Formula; Case; Method; Remark; Result
reaction chd* → cyclo[CH2CHCHCHCHCH]* + H* on Ru(0001) precovered with 1.9 chd per nm²; 1.59 nm² cell, chd: 1,3-cyclohexadiene; harmonic transition-state theory on r2SCAN+rVV10//rev-vdW-DF2; "the same calculation in rev-vdW-DF2 missed its lab check on clean surfaces' barriers; any barrier to entering the layer is left out; may be too fast, as any rise to the separated fragments isn't counted"; log10 of the reaction probability per collision from the gas (300 °C, if the layer doesn't block it) 0.0
Rh(acac)3* → Rh(acac)2* + acac* on Al-precovered Rh(111) (11.4 Al/nm²); 1.57 nm² cell, acac: acetylacetonate; harmonic transition-state theory on r2SCAN+rVV10//rev-vdW-DF2; "the same calculation in rev-vdW-DF2 missed its lab check on clean surfaces' barriers; the layer has a lower arrangement that the search missed; the barrier may be far too high, as the path may not begin at the reactant's lowest pose; the search may have missed a lower arrangement of the layer; the path may rise further; only an estimate, as no saddle converged; the slab's lower magnetic state isn't used; may be too fast, as any rise to the separated fragments isn't counted; further bonds break past the saddle"; log10 of the reaction probability per collision from the gas (300 °C) -2.6
the reaction N2H4* → 2 NH2* on Mo(321) precovered with 1.2 C6H6 per nm²; 1.67 nm² cell; harmonic transition-state theory on rev-vdW-DF2; "this method missed its lab check on clean surfaces' barriers; any barrier to entering the layer is left out; no saddle was found on the path"; log10 of the reaction probability per collision from the gas (300 °C, if the layer doesn't block it) 0.0
bond scission in Ir(CH2CHCH2)(CO)3* to give Ir(CO)3* and CH2CHCH2* on Ir(111) with a pre-existing CO adlayer of density 5.6 nm⁻²; 1.61 nm² cell; harmonic transition-state theory on optB88-vdW//rev-vdW-DF2; "the same calculation in rev-vdW-DF2 missed its lab check on clean surfaces' barriers; the barrier may be far too high, as the path may not begin at the reactant's lowest pose; may be too fast, as any rise to the separated fragments isn't counted"; log10 of the reaction probability per collision from the gas (300 °C, if the layer doesn't block it) 0.0